## ZnTe (110) [F-43m]/ZnSnSb2 (110) [I-42d] heterostructure
r2SCAN+rVV10 with HSE06 band edges results
remark: not checked against measurements
valence offset (film less substrate): -0.75 eV
conduction offset (film less substrate): 0.92 eV

## OsP2 (101) [Pnnm]/LaSeF (10-10) [P63/mmc] heterostructure
r2SCAN+rVV10 with HSE06 band edges results
valence offset (film less substrate): 0.49 eV
conduction offset (film less substrate): -0.58 eV

## InP (111)B [F-43m]/MnTe (0001) [P63/mmc] heterostructure
r2SCAN+rVV10 with HSE06 band edges results
valence offset (film less substrate): -0.55 eV
conduction offset (film less substrate): -0.23 eV

## AlAs (110) [F-43m]/CuInS2 (110) [I-42d] heterostructure
r2SCAN+rVV10 results
valence offset (film less substrate): -0.19 eV

## Pm-3m RbAu(110) on P-4m2 InGaSb2(100) [zincblende (110)]
r2SCAN+rVV10 with HSE06 band edges results
valence offset (film less substrate): -0.36 eV
conduction offset (film less substrate): -0.30 eV

## I-42d CdSnP2(110) on P-4m2 InGaAs2(112) [zincblende (110)], fit 2
HSE06 results
remark: not checked against measurements
valence offset (film less substrate): -0.40 eV
conduction offset (film less substrate): 0.21 eV

## CdSe (100) [F-43m]/CdS (100) [F-43m] heterostructure, coincidence cell 2
r2SCAN+rVV10 results
valence offset (film less substrate): 0.49 eV

## BP (110) [F-43m]/SrTe (100) [Fm-3m] heterostructure
r2SCAN+rVV10 with HSE06 band edges results
valence offset (film less substrate): 0.16 eV
conduction offset (film less substrate): -0.09 eV

## ZnSnAs2 (100) [I-42d]/ZnSe (100) [F-43m] heterostructure, coincidence cell 2
r2SCAN+rVV10 with HSE06 band edges results
remark: not checked against measurements
valence offset (film less substrate): 1.34 eV
conduction offset (film less substrate): -0.35 eV

## SrHBr (001) [P4/nmm]/AlP (110) [F-43m] heterostructure
r2SCAN+rVV10 with HSE06 band edges results
valence offset (film less substrate): -0.73 eV
conduction offset (film less substrate): 1.78 eV

## P42/nmc HfO2(001) on Fm-3m LiCl(100)
r2SCAN+rVV10 with HSE06 band edges results
valence offset (film less substrate): -0.31 eV
conduction offset (film less substrate): -1.90 eV

## SnSe (010) [Cmcm]/YN (100) [Fm-3m] heterostructure
r2SCAN+rVV10 with HSE06 band edges results
valence offset (film less substrate): 0.36 eV
conduction offset (film less substrate): -0.22 eV

## AgTcO4 (112) [I41/a]/InTaO4 (010) [P2/c] heterostructure
r2SCAN+rVV10 with HSE06 band edges results
valence offset (film less substrate): 0.34 eV
conduction offset (film less substrate): -2.51 eV

## Nd2O2S (01-11) [P-3m1]/BaMg2P2 (0001) [P-3m1] heterostructure
r2SCAN+rVV10 with HSE06 band edges results
remark: 4f levels left out
valence offset (film less substrate): -1.94 eV
conduction offset (film less substrate): 0.20 eV

## Ba2ZrO4 (001) [I4/mmm]/SnO2 (110) [P42/mnm] heterostructure
r2SCAN+rVV10 with HSE06 band edges results
valence offset (film less substrate): 1.87 eV
conduction offset (film less substrate): 3.62 eV

## PtP2 (110) [Pa-3]/InSb (110) [F-43m] heterostructure
r2SCAN+rVV10 with HSE06 band edges results
valence offset (film less substrate): -0.29 eV
conduction offset (film less substrate): 1.37 eV

## ZnSe (110) [F-43m]/SrTa4O11 (11-20) [P6322] heterostructure
r2SCAN+rVV10 with HSE06 band edges results
valence offset (film less substrate): 2.01 eV
conduction offset (film less substrate): -0.56 eV

## BaMoO4 (101) [I41/a]/ZrO2 (100) [Pca21] heterostructure
r2SCAN+rVV10 with HSE06 band edges results
valence offset (film less substrate): -0.19 eV
conduction offset (film less substrate): -0.16 eV

## CuGaTe2 (110) [I-42d]/CdSnAs2 (110) [I-42d] heterostructure
r2SCAN+rVV10 with dielectric-dependent hybrid r2SCAN band edges results
remark: not checked against measurements
valence offset (film less substrate): 0.22 eV
conduction offset (film less substrate): 1.17 eV

## ZnS (100) [F-43m]/GaP (100) [F-43m] heterostructure, coincidence cell 2
r2SCAN+rVV10 with HSE06 band edges results
valence offset (film less substrate): -0.69 eV
measured: the interface of ZnS with GaP: valence band offset = 0.83 eV (GaP's edge is the higher)

## KCl (110) [Fm-3m]/ZrGeTe4 (010) [Cmc21] heterostructure
r2SCAN+rVV10 with HSE06 band edges results
valence offset (film less substrate): -2.87 eV
conduction offset (film less substrate): 3.09 eV

## SiGe (110) [F-43m]/CuInS2 (110) [I-42d] heterostructure
r2SCAN+rVV10 results
remark: not checked against measurements
valence offset (film less substrate): 0.52 eV
conduction offset (film less substrate): 0.85 eV

## BaO (100) [Fm-3m]/SrBi2Ta2O9 (100) [Cmc21] heterostructure
r2SCAN+rVV10 with HSE06 band edges results
valence offset (film less substrate): 1.03 eV
conduction offset (film less substrate): 0.52 eV

## SrTiO3 (110) [Pm-3m]/GaP (110) [F-43m] heterostructure
r2SCAN+rVV10 with HSE06 band edges results
valence offset (film less substrate): -3.07 eV
conduction offset (film less substrate): -1.94 eV